Calculated properties

Within r2SCAN+rVV10, bis(ethylcyclopentadienyl)ruthenium adsorbed on a full inhibitor layer of acetic acid (bound by AcOH + OH* → C2H3O2* + H2O; 3.4 per nm²), less one molecule per cell, on amorphous SiO2 with 4.1 OH per nm² (1.45 nm² cell) (remark: one patch of a glass that a learned potential made; the slab has a lower form) is found to have a shortest distance from the molecule's H to the surface's O of 2.55 Å, a height of the precursor's Ru above the undisturbed layer's top heavy atom of 0.5 Å and a net Bader charge of the adsorbed molecule of 0.02 e.